DFT results

With GGA-PBEsol, we obtain for a neutral As-on-Ga antisite in cubic ordered GaAs0.75P0.25 (P-43m, No. 215) (32 atoms/cell) an average outward breathing displacement of the defect's nearest neighbours of 0.133 Å and a displacement d_max of the most displaced host atom of 0.218 Å.